r2SCAN predicts that rhombohedral Au$_{2}$Sr$_{3}$ in R-3 has a mean on site force constant (Sr) of 47 N/m and a mean on site force constant (Au) of 36 N/m. r²SCAN+rVV10 gives orthorhombic RbCdBr$_{3}$ (rubidium cadmium bromide) in Pnma a mean on site force constant (Rb) of 29 N/m, a mean on site force constant (Cd) of 73 N/m and a mean on site force constant (Br) of 51 N/m. r²SCAN+U+rVV10 predicts that triclinic MnPO$_{3}$F·2H$_{2}$O in P-1 has a mean on site force constant (Mn) of 149 N/m, a mean on site force constant (H) of 271 N/m, a mean on site force constant (P) of 1047 N/m, a mean on site force constant (O) of 441 N/m and a mean on site force constant (F) of 213 N/m. r2SCAN predicts that Mg3N2 in P63/mmc has a mean on site force constant (Mg) of 180 N/m and a mean on site force constant (N) of 202 N/m. r²SCAN+U predicts that monoclinic Ca$_{2}$InMnO$_{5}$ in P2$_{1}$ has a mean on site force constant (Ca) of 126 N/m, a mean on site force constant (Mn) of 294 N/m, a mean on site force constant (In) of 281 N/m and a mean on site force constant (O) of 163 N/m. r2SCAN predicts that beta-magnesium molybdate in C2/m has a mean on site force constant (Mg) of 148 N/m, a mean on site force constant (Mo) of 982 N/m and a mean on site force constant (O) of 275 N/m. r²SCAN+rVV10 predicts that trigonal GeSSb$_{4}$Te$_{6}$ in P-3m1 has a mean on site force constant (Ge) of 43 N/m, a mean on site force constant (Sb) of 73 N/m, a mean on site force constant (Te) of 72 N/m and a mean on site force constant (S) of 44 N/m. r2SCAN predicts that LaHfSbO6 in P312 has a mean on site force constant (La) of 143 N/m, a mean on site force constant (Hf) of 382 N/m, a mean on site force constant (Sb) of 590 N/m and a mean on site force constant (O) of 204 N/m.